BaSn$_5$ (P6/mmm, hexagonal), r2SCAN-relaxed structure / DFT-r2SCAN / (ρ₀λ)_a, constant mean free path: 9.91 ×10⁻¹⁶ Ω m² / c-axis ρ₀λ figure of merit in the constant-mean-free-path approximation: 34.1 ×10⁻¹⁶ Ω m² / resistivity-mean free path product ρλ in the constant-λ approximation (from the orientationally averaged conductivity): 13.0 ×10⁻¹⁶ Ω m²
amorphous Si3N4 with 4.3 NH2 and 4.3 NH per nm², reaction [C2H3O2]* + Mo(NMe2)4 → NMe2* + [C2H3O2]Mo(NMe2)3 (Mo(NMe2)4 = tetrakis(dimethylamido)molybdenum) at a full inhibitor layer of acetic acid (bound by AcOH + NH2* → C2H3O2* + NH3; 4.3 per nm²), less one molecule per cell,, 1.16 nm² cell, gas at 10 Pa / transition-state theory on rev-vdW-DF2//r2SCAN+rVV10 (remark: not checked against measurements; an unconfirmed saddle; its edge-sharing tetrahedra may be unusually reactive; one patch of a glass that a learned potential made; the slab has a lower form; with estimated vibrations) / log10 of the site-normalized net reaction rate in s⁻¹ at 150 °C, with competing channels neglected: -25.9 / log10 of the site-normalized net reaction rate in s⁻¹ at 250 °C, with competing channels neglected: -21.9 / log10 of the site-normalized net reaction rate in s⁻¹ at 350 °C, with competing channels neglected: -19.1
clean Ru(0001), band of the skeletal bend at N bonded to two C and two Ru (mixed with the skeletal bend at Ru bonded to N and 9 Ru; the 3rd highest in wavenumber of 3 such; one mode per cell) at the reacting site before the step NMe2* + H* → HNMe2 (earlier: HNMe2 dissociates at a bond to H), simulation cell of 1.0 nm² / r2SCAN+rVV10 (remark: not checked against measurements) / integrated IR absorption intensity per cell, polarised along the surface normal: 0.0 km/mol
gas-phase reaction BMe2Br → BMe2 + Br / a collision-limit estimate on PBE0-D3(BJ) (remark: not checked against measurements) / log10 k$_∞$ (s⁻¹), upper bound, 200 °C: -31.2 / log10 k$_∞$ (s⁻¹), upper bound, 300 °C: -22.8 / log10 k$_∞$ (s⁻¹), upper bound, 400 °C: -16.9
gaseous AlMe2(iPr), name: isopropyldimethylaluminium / ωB97M-V//ωB97X-D3(BJ) / cation relaxation energy (E$_{relaxed}$ − E$_{neutral}$ geometry): -0.91 eV
LiNi2Si (Fm-3m), r2SCAN structure / DFT-HSE06 / product of bulk resistivity and electron mean free path, ρ₀λ, for constant mean free path: 6.35 ×10⁻¹⁶ Ω m²
α-quartz SiO2 (P3221), N on O's site next to P on Si's site, charge 0, C1 symmetry, local vibrational mode: the 2nd highest of 3, mostly of atoms other than the defect's N and P, in a phonon gap / HSE06 at r2SCAN's lattice (remark: its lab check passed, but had no case like this) / harmonic wavenumber ν̃: 1038 cm^-1
single N atom inserted into amorphous WSi$_2$, no ZPVE, mean of per-cell values / RPBE on rescaled r2SCAN geometries (remark: not checked against measurements; for H in metallic glasses such barriers are mostly above the measured ones; a learned potential made the glass) / activation energy of permeability (per atom, from N$_2$ gas): 1.62 eV / E$_a$ for diffusion: 1.93 eV